First-principles data

AlSb by r²SCAN+rVV10 → heat of formation -0.24 eV atom⁻¹ [experimental value: formation enthalpy = -50.4 kJ/mol (298 K)]
tetragonal AgGaTe₄Zn₂ (I4̄2m, No. 121), conduction-band electrons by HSE06 with spin–orbit coupling → peak relaxation-time-normalized power factor at room temperature 3.6 ×10¹⁰ W/(m K² s), peak relaxation-time-normalized power factor at 600 K 19 ×10¹⁰ W/(m K² s), peak relaxation-time-normalized power factor at 900 K 37 ×10¹⁰ W/(m K² s)